Relaxed structures from a DFT study of SiH2I adsorbed on Si-terminated tetragonal MoSi2(112) precovered with 14.5 F per nm²

They can include metastable forms and reference structures, such as a clean host or a free molecule. Learned potentials proposed many of the starting structures, and made any amorphous part.

A slab (F18H2IMo24Si61), relaxed in rev-vdW-DF2 with the first 48 atoms held:
106
Lattice="12.8556 0 0 -3.222 9.6417 0 0 0 25" pbc="T T F"
Si 3.178 3.18 6
Si 9.606 3.18 6
Si -0.039 6.394 6
Si 6.389 6.394 6
Si 3.172 9.608 6
Si 9.6 9.608 6
Si 5.609 2.397 6.673
Si 12.036 2.397 6.673
Si 2.392 5.611 6.673
Si 8.82 5.611 6.673
Si -0.825 8.825 6.673
Si 5.603 8.825 6.673
Mo 1.581 1.583 7.321
Mo 8.009 1.583 7.321
Mo 4.793 4.797 7.321
Mo 11.22 4.797 7.321
Mo 1.576 8.011 7.321
Mo 8.004 8.011 7.321
Si 3.982 0.769 7.968
Si 10.41 0.769 7.968
Si 0.765 3.983 7.968
Si 7.193 3.983 7.968
Si 3.977 7.197 7.968
Si 10.404 7.197 7.968
Si 3.196 3.199 8.641
Si 9.624 3.199 8.641
Si -0.02 6.413 8.641
Si 6.407 6.413 8.641
Si 3.191 9.627 8.641
Si 9.619 9.627 8.641
Mo 5.597 2.385 9.289
Mo 12.024 2.385 9.289
Mo 2.38 5.599 9.289
Mo 8.808 5.599 9.289
Mo -0.836 8.813 9.289
Mo 5.591 8.813 9.289
Si 1.57 1.571 9.937
Si 7.997 1.571 9.937
Si 4.781 4.785 9.937
Si 11.209 4.785 9.937
Si 1.564 7.999 9.937
Si 7.992 7.999 9.937
Si 4 0.787 10.609
Si 10.428 0.787 10.609
Si 0.784 4.001 10.609
Si 7.212 4.001 10.609
Si 3.995 7.215 10.609
Si 10.423 7.215 10.609
Mo 3.193 3.198 11.2
Mo 9.599 3.181 11.222
Mo -0.035 6.393 11.23
Mo 6.403 6.405 11.199
Mo 3.187 9.62 11.212
Mo 9.607 9.613 11.199
Si 12.075 2.322 12.021
Si 5.528 2.423 11.995
Si 2.357 5.569 11.974
Si 8.726 5.626 11.975
Si -0.853 8.813 12.029
Si 5.609 8.753 11.967
Si 8.045 8.048 12.442
Si 1.654 1.635 12.482
Si 11.238 4.765 12.54
Si 4.832 4.888 12.455
Si 1.648 8.072 12.484
Si 7.97 1.59 12.626
Mo 4.03 0.812 13.148
Mo 10.432 0.803 13.225
Mo 7.214 3.943 13.172
Mo 0.81 4.022 13.195
Mo 3.977 7.215 13.193
Mo 10.427 7.235 13.197
Si 9.565 3.157 13.736
Si 2.87 2.828 14.317
Si 2.822 9.199 14.339
Si -0.502 5.942 14.407
Si 6.001 2.001 14.495
Si 9.339 5.426 14.489
Si 8.834 8.93 14.504
Si 5.299 9.319 14.464
Si 2.303 5.724 14.575
F 4.015 3.966 14.797
F -0.207 2.917 15.035
F 6.311 4.908 14.959
F 0.775 7.001 14.974
Si -1.466 8.585 15.034
F -0.047 9.468 14.982
F 0.819 0.376 15.131
Si 5.457 6.385 15.051
F 6.872 7.19 15.076
Si 11.31 1.978 15.386
F 2.431 2.373 15.808
F -0.916 5.39 15.872
F 2.455 8.875 15.891
F 8.889 5.429 16.021
F 8.665 8.474 16.033
F 10.329 3.061 16.113
F 5.363 9.234 16.079
F 2.39 5.514 16.163
F 5.021 6.303 16.577
F -1.398 8.139 16.556
F 11.795 1.248 16.716
Si 5.699 2.312 16.89
H 5.124 3.664 17.092
H 4.761 1.237 17.313
I 7.773 2.176 18.162

A slab (F18H2IMo24Si61), relaxed in rev-vdW-DF2 with the first 48 atoms held:
106
Lattice="12.8556 0 0 -3.222 9.6417 0 0 0 25" pbc="T T F"
Si 3.178 3.18 6
Si 9.606 3.18 6
Si -0.039 6.394 6
Si 6.389 6.394 6
Si 3.172 9.608 6
Si 9.6 9.608 6
Si 5.609 2.397 6.673
Si 12.036 2.397 6.673
Si 2.392 5.611 6.673
Si 8.82 5.611 6.673
Si -0.825 8.825 6.673
Si 5.603 8.825 6.673
Mo 1.581 1.583 7.321
Mo 8.009 1.583 7.321
Mo 4.793 4.797 7.321
Mo 11.22 4.797 7.321
Mo 1.576 8.011 7.321
Mo 8.004 8.011 7.321
Si 3.982 0.769 7.968
Si 10.41 0.769 7.968
Si 0.765 3.983 7.968
Si 7.193 3.983 7.968
Si 3.977 7.197 7.968
Si 10.404 7.197 7.968
Si 3.196 3.199 8.641
Si 9.624 3.199 8.641
Si -0.02 6.413 8.641
Si 6.407 6.413 8.641
Si 3.191 9.627 8.641
Si 9.619 9.627 8.641
Mo 5.597 2.385 9.289
Mo 12.024 2.385 9.289
Mo 2.38 5.599 9.289
Mo 8.808 5.599 9.289
Mo -0.836 8.813 9.289
Mo 5.591 8.813 9.289
Si 1.57 1.571 9.937
Si 7.997 1.571 9.937
Si 4.781 4.785 9.937
Si 11.209 4.785 9.937
Si 1.564 7.999 9.937
Si 7.992 7.999 9.937
Si 4 0.787 10.609
Si 10.428 0.787 10.609
Si 0.784 4.001 10.609
Si 7.212 4.001 10.609
Si 3.995 7.215 10.609
Si 10.423 7.215 10.609
Mo 3.197 3.184 11.239
Mo 9.598 3.177 11.245
Mo 6.376 6.385 11.23
Mo 3.176 9.595 11.224
Mo 9.594 9.616 11.242
Mo -0.025 6.408 11.284
Si 2.355 5.602 11.884
Si 5.608 2.304 11.957
Si 12.001 2.365 12.036
Si 8.742 5.562 12.039
Si -0.891 8.843 12.014
Si 5.554 8.752 12.034
Si 8.015 1.563 12.428
Si 4.804 4.765 12.441
Si 8 8.029 12.447
Si 1.627 1.617 12.502
Si 11.21 4.791 12.48
Si 1.592 8.02 12.468
Mo 4.056 0.767 13.148
Mo 0.838 4.026 13.13
Mo 10.427 7.254 13.198
Mo 10.424 0.856 13.253
Mo 7.153 3.966 13.26
Mo 3.975 7.147 13.256
Si 3.164 3.111 13.788
Si -0.232 6.156 13.865
Si 9.047 9.162 14.279
Si 8.833 2.572 14.39
Si 2.551 9.037 14.418
Si 2.559 5.441 14.526
Si 5.604 5.681 14.53
Si 5.364 2.587 14.657
F 0.141 2.982 15.025
F 9.589 6.124 15.007
F 6.339 9.327 15.027
F 0.857 0.462 15.098
Si 11.461 2.31 15.076
Si 8.164 5.269 15.083
Si 4.947 8.428 15.099
Si -1.406 8.583 15.05
F -0.075 9.562 15.06
F 7.236 0.291 15.255
F 10.739 3.786 15.316
F 7.181 6.687 15.269
F 0.316 6.841 15.282
F 8.658 8.67 15.776
F 2.087 8.632 15.918
F 8.729 2.21 15.961
F 2.415 5.329 16.124
F 5.257 5.299 16.066
F 11.497 1.704 16.548
F 8.219 4.833 16.611
F 4.981 8.019 16.632
F -1.534 8.191 16.581
Si 4.774 2.376 16.982
H 3.924 1.156 17.054
H 3.965 3.566 17.356
I 6.616 2.102 18.557

A slab (F18H2IMo24Si61), relaxed in rev-vdW-DF2 with the first 48 atoms held:
106
Lattice="12.8556 0 0 -3.222 9.6417 0 0 0 25" pbc="T T F"
Si 3.178 3.18 6
Si 9.606 3.18 6
Si -0.039 6.394 6
Si 6.389 6.394 6
Si 3.172 9.608 6
Si 9.6 9.608 6
Si 5.609 2.397 6.673
Si 12.036 2.397 6.673
Si 2.392 5.611 6.673
Si 8.82 5.611 6.673
Si -0.825 8.825 6.673
Si 5.603 8.825 6.673
Mo 1.581 1.583 7.321
Mo 8.009 1.583 7.321
Mo 4.793 4.797 7.321
Mo 11.22 4.797 7.321
Mo 1.576 8.011 7.321
Mo 8.004 8.011 7.321
Si 3.982 0.769 7.968
Si 10.41 0.769 7.968
Si 0.765 3.983 7.968
Si 7.193 3.983 7.968
Si 3.977 7.197 7.968
Si 10.404 7.197 7.968
Si 3.196 3.199 8.641
Si 9.624 3.199 8.641
Si -0.02 6.413 8.641
Si 6.407 6.413 8.641
Si 3.191 9.627 8.641
Si 9.619 9.627 8.641
Mo 5.597 2.385 9.289
Mo 12.024 2.385 9.289
Mo 2.38 5.599 9.289
Mo 8.808 5.599 9.289
Mo -0.836 8.813 9.289
Mo 5.591 8.813 9.289
Si 1.57 1.571 9.937
Si 7.997 1.571 9.937
Si 4.781 4.785 9.937
Si 11.209 4.785 9.937
Si 1.564 7.999 9.937
Si 7.992 7.999 9.937
Si 4 0.787 10.609
Si 10.428 0.787 10.609
Si 0.784 4.001 10.609
Si 7.212 4.001 10.609
Si 3.995 7.215 10.609
Si 10.423 7.215 10.609
Mo 3.173 3.179 11.222
Mo 9.609 3.182 11.242
Mo -0.029 6.41 11.233
Mo 6.382 6.382 11.235
Mo 3.167 9.594 11.217
Mo 9.61 9.613 11.248
Si 2.381 5.582 11.868
Si -0.877 8.853 11.903
Si 5.603 2.305 12.017
Si 12.005 2.38 12.009
Si 8.764 5.547 12.046
Si 5.55 8.777 12.045
Si 8.032 1.584 12.455
Si -1.604 4.861 12.503
Si 1.582 7.989 12.473
Si 8 8.009 12.451
Si 1.591 1.621 12.562
Si 4.796 4.772 12.56
Mo 0.781 4.047 13.123
Mo -2.404 7.263 13.141
Mo 3.976 0.75 13.238
Mo 10.489 0.819 13.233
Mo 3.954 7.186 13.213
Mo 7.203 3.974 13.262
Si 3.08 3.162 13.735
Si -0.024 6.355 13.787
Si 9.205 9.106 14.194
Si 9.132 2.624 14.313
Si 2.538 5.552 14.517
Si 5.817 5.879 14.478
Si -0.692 8.723 14.505
Si 2.403 8.917 14.518
F -0.266 3.392 14.992
F 9.577 6.39 15.04
F 6.298 9.406 15.026
F 6.065 2.855 15.098
F 10.063 4.07 15.112
Si 8.552 5.078 15.054
F 7.019 6.919 15.065
Si 4.936 8.448 15.072
F 0.62 1.163 15.169
Si 11.895 1.856 15.157
F 7.101 0.209 15.264
Si 4.717 1.914 15.415
F 8.685 2.178 15.815
F 8.865 8.798 15.768
F 5.315 5.28 15.892
F 1.96 8.283 15.939
F 2.317 5.434 16.101
F -0.891 8.651 16.103
F 3.686 2.925 16.176
F 8.198 5 16.599
F 4.972 8.034 16.608
F 5.206 1.125 16.717
Si 11.439 1.744 17.494
H 10.131 1.115 17.803
H -0.28 0.979 18.078
I -1.322 4.048 18.341

A slab (F18H2IMo24Si61), relaxed in rev-vdW-DF2 with the first 48 atoms held:
106
Lattice="12.8556 0 0 -3.222 9.6417 0 0 0 25" pbc="T T F"
Si 3.178 3.18 6
Si 9.606 3.18 6
Si -0.039 6.394 6
Si 6.389 6.394 6
Si 3.172 9.608 6
Si 9.6 9.608 6
Si 5.609 2.397 6.673
Si 12.036 2.397 6.673
Si 2.392 5.611 6.673
Si 8.82 5.611 6.673
Si -0.825 8.825 6.673
Si 5.603 8.825 6.673
Mo 1.581 1.583 7.321
Mo 8.009 1.583 7.321
Mo 4.793 4.797 7.321
Mo 11.22 4.797 7.321
Mo 1.576 8.011 7.321
Mo 8.004 8.011 7.321
Si 3.982 0.769 7.968
Si 10.41 0.769 7.968
Si 0.765 3.983 7.968
Si 7.193 3.983 7.968
Si 3.977 7.197 7.968
Si 10.404 7.197 7.968
Si 3.196 3.199 8.641
Si 9.624 3.199 8.641
Si -0.02 6.413 8.641
Si 6.407 6.413 8.641
Si 3.191 9.627 8.641
Si 9.619 9.627 8.641
Mo 5.597 2.385 9.289
Mo 12.024 2.385 9.289
Mo 2.38 5.599 9.289
Mo 8.808 5.599 9.289
Mo -0.836 8.813 9.289
Mo 5.591 8.813 9.289
Si 1.57 1.571 9.937
Si 7.997 1.571 9.937
Si 4.781 4.785 9.937
Si 11.209 4.785 9.937
Si 1.564 7.999 9.937
Si 7.992 7.999 9.937
Si 4 0.787 10.609
Si 10.428 0.787 10.609
Si 0.784 4.001 10.609
Si 7.212 4.001 10.609
Si 3.995 7.215 10.609
Si 10.423 7.215 10.609
Mo 9.602 3.175 11.226
Mo -0.043 6.401 11.233
Mo 6.396 6.394 11.207
Mo 3.189 9.607 11.206
Mo 9.591 9.61 11.22
Mo 3.195 3.201 11.277
Si 5.578 8.749 11.913
Si 11.966 2.348 12.049
Si 5.586 2.369 11.962
Si 8.78 5.541 11.964
Si 2.33 5.629 12.035
Si -0.872 8.788 12.037
Si 8.017 8.024 12.395
Si 1.574 1.593 12.474
Si 8.02 1.557 12.468
Si 4.842 4.825 12.485
Si 11.238 4.824 12.46
Si 1.661 8.075 12.508
Mo 4.025 0.814 13.123
Mo 10.389 0.727 13.242
Mo 0.773 4.041 13.213
Mo 7.221 3.963 13.189
Mo 4.079 7.204 13.177
Mo 10.358 7.234 13.257
Si 3.001 2.962 13.861
Si 2.961 9.389 14.192
Si 5.913 5.802 14.447
Si 8.841 2.588 14.535
Si -0.804 5.878 14.469
Si 8.767 8.895 14.487
Si 5.455 8.979 14.499
Si 5.905 2.158 14.59
Si 8.686 5.703 14.586
F 0.021 9.383 14.95
F -0.035 2.865 15.008
F 3.132 6.331 15.041
Si 11.4 1.996 15.079
Si 1.763 5.398 15.059
F 7.269 6.827 15.09
Si -1.488 8.663 15.07
F 10.43 3.45 15.203
F 3.632 3.705 15.213
F 0.765 6.841 15.154
F 0.991 0.501 15.285
F 2.524 8.875 15.685
F -1.048 5.378 15.981
F 5.419 5.506 15.952
F 8.498 2.181 16.064
F 8.957 5.349 16.13
F 8.618 8.656 16.075
F 5.521 8.824 16.098
F 11.417 1.621 16.619
F 1.703 4.937 16.575
F -1.388 8.133 16.567
H 3.96 1.564 16.957
Si 5.341 2.131 16.956
H 5.36 3.543 17.41
I 6.687 0.828 18.524

A slab (F18H2IMo24Si61), relaxed in rev-vdW-DF2 with the first 48 atoms held:
106
Lattice="12.8556 0 0 -3.222 9.6417 0 0 0 25" pbc="T T F"
Si 3.178 3.18 6
Si 9.606 3.18 6
Si -0.039 6.394 6
Si 6.389 6.394 6
Si 3.172 9.608 6
Si 9.6 9.608 6
Si 5.609 2.397 6.673
Si 12.036 2.397 6.673
Si 2.392 5.611 6.673
Si 8.82 5.611 6.673
Si -0.825 8.825 6.673
Si 5.603 8.825 6.673
Mo 1.581 1.583 7.321
Mo 8.009 1.583 7.321
Mo 4.793 4.797 7.321
Mo 11.22 4.797 7.321
Mo 1.576 8.011 7.321
Mo 8.004 8.011 7.321
Si 3.982 0.769 7.968
Si 10.41 0.769 7.968
Si 0.765 3.983 7.968
Si 7.193 3.983 7.968
Si 3.977 7.197 7.968
Si 10.404 7.197 7.968
Si 3.196 3.199 8.641
Si 9.624 3.199 8.641
Si -0.02 6.413 8.641
Si 6.407 6.413 8.641
Si 3.191 9.627 8.641
Si 9.619 9.627 8.641
Mo 5.597 2.385 9.289
Mo 12.024 2.385 9.289
Mo 2.38 5.599 9.289
Mo 8.808 5.599 9.289
Mo -0.836 8.813 9.289
Mo 5.591 8.813 9.289
Si 1.57 1.571 9.937
Si 7.997 1.571 9.937
Si 4.781 4.785 9.937
Si 11.209 4.785 9.937
Si 1.564 7.999 9.937
Si 7.992 7.999 9.937
Si 4 0.787 10.609
Si 10.428 0.787 10.609
Si 0.784 4.001 10.609
Si 7.212 4.001 10.609
Si 3.995 7.215 10.609
Si 10.423 7.215 10.609
Mo 3.197 3.184 11.239
Mo 9.598 3.177 11.245
Mo 6.376 6.385 11.23
Mo 3.176 9.595 11.224
Mo 9.594 9.616 11.242
Mo -0.025 6.408 11.284
Si 2.355 5.602 11.884
Si 5.608 2.304 11.957
Si 12.001 2.365 12.035
Si 8.743 5.561 12.039
Si -0.89 8.843 12.014
Si 5.554 8.753 12.034
Si 8.015 1.562 12.428
Si 4.803 4.764 12.443
Si 7.999 8.029 12.447
Si 1.626 1.617 12.502
Si 11.21 4.791 12.48
Si 1.592 8.02 12.468
Mo 4.055 0.767 13.147
Mo 0.839 4.026 13.129
Mo 10.427 7.253 13.198
Mo 10.424 0.856 13.253
Mo 7.153 3.966 13.258
Mo 3.975 7.148 13.255
Si 3.163 3.109 13.788
Si -0.231 6.156 13.866
Si 9.048 9.163 14.275
Si 8.835 2.572 14.386
Si 2.551 9.039 14.416
Si 2.563 5.44 14.525
Si 5.61 5.688 14.527
Si 5.363 2.59 14.657
F 0.142 2.982 15.024
F 9.587 6.122 15.008
Si -1.407 8.582 15.049
F 6.339 9.328 15.027
F 0.859 0.462 15.098
Si 11.461 2.31 15.076
Si 8.163 5.267 15.08
Si 4.947 8.431 15.097
F -0.075 9.559 15.058
F 7.237 0.294 15.25
F 10.739 3.786 15.313
F 7.18 6.69 15.261
F 0.323 6.838 15.281
F 8.659 8.67 15.773
F 2.089 8.636 15.917
F 8.729 2.213 15.959
F 2.423 5.324 16.123
F 5.262 5.305 16.063
F 11.497 1.708 16.549
F 8.21 4.836 16.609
F 4.98 8.022 16.63
F -1.534 8.188 16.579
H 3.879 1.181 17.034
Si 4.772 2.372 16.981
H 4.013 3.584 17.384
I 6.611 1.999 18.538

A slab (F18Mo24Si60), relaxed in rev-vdW-DF2 with the first 48 atoms held:
102
Lattice="12.8556 0 0 -3.222 9.6417 0 0 0 25" pbc="T T F"
Si 3.178 3.18 6
Si 9.606 3.18 6
Si -0.039 6.394 6
Si 6.389 6.394 6
Si 3.172 9.608 6
Si 9.6 9.608 6
Si 5.609 2.397 6.673
Si 12.036 2.397 6.673
Si 2.392 5.611 6.673
Si 8.82 5.611 6.673
Si -0.825 8.825 6.673
Si 5.603 8.825 6.673
Mo 1.581 1.583 7.321
Mo 8.009 1.583 7.321
Mo 4.793 4.797 7.321
Mo 11.22 4.797 7.321
Mo 1.576 8.011 7.321
Mo 8.004 8.011 7.321
Si 3.982 0.769 7.968
Si 10.41 0.769 7.968
Si 0.765 3.983 7.968
Si 7.193 3.983 7.968
Si 3.977 7.197 7.968
Si 10.404 7.197 7.968
Si 3.196 3.199 8.641
Si 9.624 3.199 8.641
Si -0.02 6.413 8.641
Si 6.407 6.413 8.641
Si 3.191 9.627 8.641
Si 9.619 9.627 8.641
Mo 5.597 2.385 9.289
Mo 12.024 2.385 9.289
Mo 2.38 5.599 9.289
Mo 8.808 5.599 9.289
Mo -0.836 8.813 9.289
Mo 5.591 8.813 9.289
Si 1.57 1.571 9.937
Si 7.997 1.571 9.937
Si 4.781 4.785 9.937
Si 11.209 4.785 9.937
Si 1.564 7.999 9.937
Si 7.992 7.999 9.937
Si 4 0.787 10.609
Si 10.428 0.787 10.609
Si 0.784 4.001 10.609
Si 7.212 4.001 10.609
Si 3.995 7.215 10.609
Si 10.423 7.215 10.609
Mo 3.199 3.177 11.246
Mo 6.377 6.379 11.237
Mo 3.175 9.597 11.239
Mo 9.593 3.18 11.252
Mo -0.026 6.414 11.292
Mo 9.594 9.614 11.251
Si 5.627 2.304 11.849
Si 2.349 5.6 11.882
Si 11.998 2.366 12.032
Si 8.756 5.572 12.008
Si 5.556 8.747 12.032
Si -0.894 8.84 11.996
Si 8.024 1.551 12.436
Si 1.617 1.614 12.507
Si 4.788 4.773 12.451
Si 11.206 4.792 12.487
Si 1.594 8.017 12.468
Si 7.993 8.023 12.453
Mo 0.827 4.028 13.124
Mo 4.061 0.77 13.185
Mo -2.426 7.258 13.2
Mo 10.423 0.857 13.256
Mo 7.172 3.98 13.277
Mo 3.976 7.143 13.266
Si 3.12 3.137 13.801
Si -0.238 6.155 13.875
Si 5.411 2.572 14.286
Si 9.046 9.161 14.266
Si 8.865 2.579 14.384
Si 2.548 8.989 14.434
Si 2.561 5.44 14.536
Si 5.592 5.678 14.554
F 0.132 2.991 15.035
F 9.574 6.148 15.032
F 6.332 9.333 15.039
F 0.851 0.467 15.11
Si 11.464 2.3 15.079
Si 8.167 5.278 15.122
Si 4.95 8.425 15.099
Si -1.415 8.594 15.062
F -0.081 9.576 15.088
F 7.212 0.268 15.27
F 10.714 3.77 15.316
F 0.303 6.815 15.303
F 7.139 6.659 15.355
F 8.649 8.664 15.762
F 8.679 2.215 15.95
F 2.063 8.613 15.931
F 5.218 5.164 16.043
F 2.417 5.319 16.132
F 11.488 1.7 16.552
F 8.235 4.813 16.639
F 4.982 7.992 16.627
F -1.55 8.187 16.587
